monoclinic CrCuCsTeSe₂ (space group P2₁/m) | r2SCAN+rVV10 | Cu–Se nearest-neighbor distance 2.38 Å | Cr–Se nearest-neighbor distance 2.51 Å | Cu–Te nearest-neighbor distance 2.59 Å | Cs–Se nearest-neighbor distance 3.51 Å
orthorhombic CuFeV (space group Cmcm) | r²SCAN | formation enthalpy 0.05 eV/atom
triclinic C₁₂H₈BrCuN₂ (space group P1̄) | r2SCAN+rVV10 | mean atoms-in-molecules (AIM) basin volume for N 12.9 Å³ | mean atoms-in-molecules (AIM) basin volume for H 6.5 Å³ | mean atoms-in-molecules (AIM) basin volume for Cu 14.6 Å³ | mean atoms-in-molecules (AIM) basin volume for C 11.0 Å³ | mean atoms-in-molecules (AIM) basin volume for Br 38.5 Å³
tetragonal Mn₄Y₃LaSi₄ (space group P4mm) | r²SCAN | formation enthalpy -0.65 eV/atom
tetragonal SnZn₂Au₂ (space group I4/mmm) | r²SCAN | average Bader charge of Au -0.78 e | average Bader charge of Zn 0.46 e | average Bader charge of Sn 0.65 e
tetragonal Ir₂HfCa (space group P4/mmm) | r²SCAN | intraband plasma frequency 5.41 eV | r.m.s. Fermi speed 8.48 ×10⁵ m/s | ρλ 14.7 ×10⁻¹⁶ Ω m² | lowest plasma frequency ω_p 5.02 eV | largest intraband plasma frequency 6.10 eV | ρλ along the most favorable axis 10.9 ×10⁻¹⁶ Ω m²
orthorhombic PdNiLiO₄ (space group Imma) | r2SCAN+U | Ni 3d PDOS per atom integrated over occupied states 8.1 | centroid of the occupied Ni 3d PDOS (E_VBM = 0) -3.61 eV | Pd 4d PDOS per atom integrated over occupied states 7.8 | centroid of the occupied Pd 4d PDOS (E_VBM = 0) -4.06 eV | O 2p PDOS per atom integrated over occupied states 4.9 | centroid of the occupied O 2p PDOS (E_VBM = 0) -3.53 eV
orthorhombic BiPtBaSb (space group Cmcm) | r2SCAN+rVV10 | N_5d(E_F) of Ba in states/(eV·Ba atom) 0.22 | N_5d(E_F) of Pt in states/(eV·Pt atom) 0.24 | N_6s(E_F) of Bi in states/(eV·Bi atom) 0.030 | N_6p(E_F) of Bi in states/(eV·Bi atom) 0.42 | N_5s(E_F) of Sb in states/(eV·Sb atom) 0.066 | N_5p(E_F) of Sb in states/(eV·Sb atom) 0.31
orthorhombic Al₂ZnLa₈ (space group Immm) | r²SCAN | mean atoms-in-molecules (AIM) basin volume for La 30.3 Å³ | mean atoms-in-molecules (AIM) basin volume for Zn 31.9 Å³ | mean atoms-in-molecules (AIM) basin volume for Al 33.6 Å³
triclinic ZnKB₃O₆ (space group P1̄) | HSE06 | computed smallest valence-to-conduction band separation at the same k-point 6.57 eV | computed E_g^SOC 6.41 eV
monoclinic AlNaRb₂O₃ (space group C2/m) | r²SCAN | Rb 4p PDOS per atom integrated over occupied states 5.9 | centroid of the occupied Rb 4p PDOS (E_VBM = 0) -10.07 eV | Al 3p PDOS per atom integrated over occupied states 0.8 | centroid of the occupied Al 3p PDOS (E_VBM = 0) -2.40 eV | O 2p PDOS per atom integrated over occupied states 5.3 | centroid of the occupied O 2p PDOS (E_VBM = 0) -1.40 eV
Hf2NiPdSn2 (space group Pm) | r²SCAN | Sn 5s PDOS per atom integrated over occupied states 1.3 | centroid of the occupied Sn 5s PDOS (E_VBM = 0) -7.95 eV | Sn 5p PDOS per atom integrated over occupied states 3.1 | centroid of the occupied Sn 5p PDOS (E_VBM = 0) -2.84 eV
trigonal W₂HoCsO₈ (space group P3̄m1) | HSE06 (remark: 4f levels left out) | computed band gap E_g 6.21 eV
monoclinic NpY₂Na₂Se₆ (space group C2/m) | r2SCAN+rVV10 | average electron effective mass 4.70 m₀
monoclinic PuLaSr₂O₆ (space group P2₁/c) | r2SCAN+U | La 5d PDOS per atom integrated over occupied states 1.2 | centroid of the occupied La 5d PDOS (E_VBM = 0) -2.49 eV | La 4f PDOS per atom integrated over occupied states 0.3 | centroid of the occupied La 4f PDOS (E_VBM = 0) -1.53 eV | Pu 6d PDOS per atom integrated over occupied states 1.6 | centroid of the occupied Pu 6d PDOS (E_VBM = 0) -2.92 eV
orthorhombic ordered In₀.₁₈₇₅Ga₀.₈₁₂₅ (space group Pmm2) | r²SCAN | intraband plasma frequency 7.39 eV | r.m.s. Fermi speed 10.5 ×10⁵ m/s | ρλ 10.1 ×10⁻¹⁶ Ω m² | lowest plasma frequency ω_p 6.87 eV | largest intraband plasma frequency 7.92 eV | ρλ along the most favorable axis 8.81 ×10⁻¹⁶ Ω m²
C10H7Cl2NO (space group P-1) | r2SCAN+rVV10 shifted to the HSE06 gap | refractive index n (λ → ∞) 1.90 | optical dielectric constant 3.60 | index of refraction n for 589 nm light 1.98 | long-wavelength birefringence 0.609 | refractive-index anisotropy at 589 nm 0.728 | Abbe number V_d 13
monoclinic Ag₂RbBrCl₂ (space group P2₁/m) | r2SCAN+rVV10 | mean atoms-in-molecules (AIM) basin volume for Rb 28.5 Å³ | mean atoms-in-molecules (AIM) basin volume for Ag 20.1 Å³ | mean atoms-in-molecules (AIM) basin volume for Br 35.0 Å³ | mean atoms-in-molecules (AIM) basin volume for Cl 30.5 Å³
rhombohedral CdPbLi₂Br₆ (space group R3) | HSE06 | computed smallest valence-to-conduction band separation at the same k-point 4.12 eV | computed E_g^SOC 3.58 eV | computed direct gap E_g,dir with spin-orbit coupling included 3.67 eV
tetragonal AuPd₃Ba₂Sb₄ (space group P4̄m2) | r2SCAN+rVV10 | mean atoms-in-molecules (AIM) basin volume for Ba 25.8 Å³ | mean atoms-in-molecules (AIM) basin volume for Pd 22.1 Å³ | mean atoms-in-molecules (AIM) basin volume for Au 24.6 Å³ | mean atoms-in-molecules (AIM) basin volume for Sb 25.8 Å³
monoclinic PdFe₂Cl₈ (space group C2/m) | r2SCAN+U+rVV10 | average electron effective mass 29.00 m₀
monoclinic KMnF₄·H₂O (space group C2/c) | r2SCAN+U | mean atoms-in-molecules (AIM) basin volume for K 19.5 Å³ | mean atoms-in-molecules (AIM) basin volume for Mn 7.6 Å³ | mean atoms-in-molecules (AIM) basin volume for O 16.6 Å³ | mean atoms-in-molecules (AIM) basin volume for H 1.7 Å³ | mean atoms-in-molecules (AIM) basin volume for F 14.9 Å³
orthorhombic Mo₃ScB₄ (space group Amm2) | r²SCAN | N_3d(E_F) of Sc in states/(eV·Sc atom) 0.30 | N_4d(E_F) of Mo in states/(eV·Mo atom) 0.70 | N_2p(E_F) of B in states/(eV·B atom) 0.086
trigonal NpScHgO₆ (space group P312) | r2SCAN shifted to the HSE06 gap+SOC | refractive index n (λ → ∞) 2.27 | optical dielectric constant 5.17 | index of refraction n for 589 nm light 2.41 | long-wavelength birefringence 0.185 | refractive-index anisotropy at 589 nm 0.228 | E_onset (direct absorption, α = 1/μm) 2.48 eV